{"compound": "Zn₂Pt₁₉Ag₁₅", "space_group": "No. 8", "system": "far pair", "method": "DFT-HSE06", "average DOS within approximately ±0.4 eV of the Fermi level [states/eV per atom]": 0.514}
{"compound": "Ti₅Ge₃", "space_group": "No. 193", "system": "Li-on-Ge substitution (LiGe), 8.33% Li", "method": "DFT-r2SCAN", "average DOS within approximately ±0.4 eV of the Fermi level [states/eV per atom]": 0.719}
{"compound": "Hf2IrAl3", "space_group": "P63/mmc", "system": "neutral Al-on-Ir antisite, 36-atom cell", "method": "r²SCAN+rVV10", "average DOS within approximately ±0.4 eV of the Fermi level [states/eV per atom]": 0.685}
{"compound": "Ti₄Pd₄Zn", "space_group": "No. 139", "system": "neutral Ti-site vacancy (VTi), 27-atom cell", "method": "vdW-DF2", "average DOS within approximately ±0.4 eV of the Fermi level [states/eV per atom]": 1.003}
{"compound": "ordered Mg₁.₇₅Cd₀.₂₅Rh", "space_group": "No. 12", "system": "close pair", "method": "DFT-HSE06", "average DOS within approximately ±0.4 eV of the Fermi level [states/eV per atom]": 0.275}
{"compound": "SrRuAgP", "space_group": "P4/nmm", "system": "neutral Ru vacancy, 32-atom cell", "method": "DFT-r2SCAN", "average DOS within approximately ±0.4 eV of the Fermi level [states/eV per atom]": 0.432}
{"compound": "MnFeCo₅", "space_group": "No. 10", "method": "SOGGA", "remark": "doubtful", "average DOS within approximately ±0.4 eV of the Fermi level [states/eV per atom]": 1.308, "spin polarization near E_F [%]": -34.49, "largest atomic spin magnetic moment [Bohr magnetons]": 1.616}
{"compound": "ScHfPt₄In₂", "space_group": "No. 187", "system": "W-on-Hf substitution (WHf), 1 in 4", "method": "DFT-PBEsol", "average DOS within approximately ±0.4 eV of the Fermi level [states/eV per atom]": 0.496}